AuAlSe2, nanosheet, +1.5% in-plane biaxial strain by rSCAN => calculated band gap 0.89 eV
MgScGaSnN4 in Pm by DFT (PBE) => calculated band gap 1.14 eV
octalithium plumbate (Li8PbO6) in R-3, rhombohedral by DFT (PBE) => calculated band gap 2.58 eV
TaTi3Si2Ge2 in Pmmm by DFT (LDA) => calculated band gap 0.00 eV
CdI2-type SiS2 in P-3m1 by GW (G0W0@PBE) => calculated band gap 2.36 eV
cubic PbVO3 in Pm-3m by SCAN => calculated band gap 0.00 eV
ZrPtS4 in P2/m, +4.5% shear strain between [010] and [001] by GW (G0W0@LDA) => calculated band gap 1.12 eV
Ni2MnIn in Fm-3m, -1.6% biaxial strain in the (001) plane by DFT (PBEsol) => calculated band gap 0.00 eV
PtNi3PbSi in P3m1, trigonal, at the lattice parameters of PtNi3GeSi by DFT (PBE) => calculated band gap 0.00 eV
GeSb2Se2Te2 in R3m, rhombohedral, ε_biax = +1.6% in the (0001) plane by rev-vdW-DF2 (remark: doubtful: the k-points may have missed a band edge, or a crossing of bands) => calculated band gap 0.15 eV
HfNiSi in F-43m, cubic, at a pressure of 16 GPa by GW (G0W0@PBE) => calculated band gap 1.37 eV
Ba2SnTiO6 in P4/mmm, tetragonal, +2% [100] uniaxial strain by DFT (PBE) => calculated band gap 1.58 eV
EuBi2O4Br in P4/mmm, tetragonal, ε_biax = +2.4% in the (001) plane by DFT (PBE) => calculated band gap 0.00 eV
MnWF6 in R-3, -0.8% biaxial strain in the (0001) plane by DFT (PBE) => calculated band gap 0.00 eV
Cs2SrPbCl6 in P4/mmm, on the lattice of Cs2BaPbCl6 by HSE06@PBE => calculated band gap 3.71 eV
gallium nitride (GaN), nanosheet by DFT (PBEsol) => calculated band gap 2.34 eV